DFT results

At the r2SCAN meta-GGA level, Y2Sc2Ge2O in I4/mmm shows a largest local moment of 0.18 μB, a volume magnetization μ_0M of 0.14 T, a Fermi-level spin polarization magnitude of 36 % and an energy gain of the FM state over the most stable alternative spin configuration of 11 meV per magnetic atom.

According to r²SCANh, GeMoO4 in I41md (remark: the magnetic order is undecided) has a largest local moment of 1.09 μB, a volume magnetization μ_0M of 0.38 T and an energy gain of the FM state over the most stable alternative spin configuration of 5 meV per magnetic atom.

According to r2SCAN meta-GGA, GaCrTeO6 in P42nm has a largest local moment of 2.39 μB, a volume magnetization μ_0M of 0.00 T and an energy gain of the FM state over the most stable alternative spin configuration of -2 meV per magnetic atom.

According to r²SCAN+U, cryolite-type Na3CuF6 in P21/c (remark: the magnetic order is undecided) has a largest local moment of 1.23 μB, a volume magnetization μ_0M of 0.20 T and an energy gain of the FM state over the most stable alternative spin configuration of 0.0 meV per magnetic atom.

According to r2SCAN meta-GGA, Sc3N2 in R-3m has a largest local moment of 0.12 μB, a volume magnetization μ_0M of 0.00 T, a Fermi-level spin polarization magnitude of 0.00 % and an energy gain of the FM state over the most stable alternative spin configuration of -37 meV per magnetic atom.

At the r²SCAN+U level, Cu3MgAs4O14 in P1 (remark: the magnetic order is undecided) shows a largest local moment of 0.76 μB, a volume magnetization μ_0M of 0.04 T and an energy gain of the FM state over the most stable alternative spin configuration of -10 meV per magnetic atom.

At the r2SCAN meta-GGA level, Mg2MnGa3 in R-3m shows a largest local moment of 3.07 μB, a volume magnetization μ_0M of 0.00 T, a Fermi-level spin polarization magnitude of 0.00 % and an energy gain of the FM state over the most stable alternative spin configuration of -76 meV per magnetic atom.

According to r²SCANh, Ag2FeI4 in I-42m has a largest local moment of 3.55 μB, a volume magnetization μ_0M of 0.00 T and an energy gain of the FM state over the most stable alternative spin configuration of -2 meV per magnetic atom.

According to r2SCAN meta-GGA, PtVO4 in I41md has a largest local moment of 0.84 μB, a volume magnetization μ_0M of 0.00 T and an energy gain of the FM state over the most stable alternative spin configuration of -6 meV per magnetic atom.

According to r2SCAN meta-GGA, γ′-TaCo3 has a largest local moment of 0.84 μB, a volume magnetization μ_0M of 0.45 T, a Fermi-level spin polarization magnitude of 92 % and an energy gain of the FM state over the most stable alternative spin configuration of 25 meV per magnetic atom.

According to r²SCAN+U, Mg6FeO8 in Fm-3m has a largest local moment of 1.89 μB, a volume magnetization μ_0M of 0.00 T and an energy gain of the FM state over the most stable alternative spin configuration of -1 meV per magnetic atom.

According to r2SCAN meta-GGA, ScCoP in Pnma has a largest local moment of 0.99 μB, a volume magnetization μ_0M of 0.25 T, a Fermi-level spin polarization magnitude of 13 % and an energy gain of the FM state over the most stable alternative spin configuration of 29 meV per magnetic atom.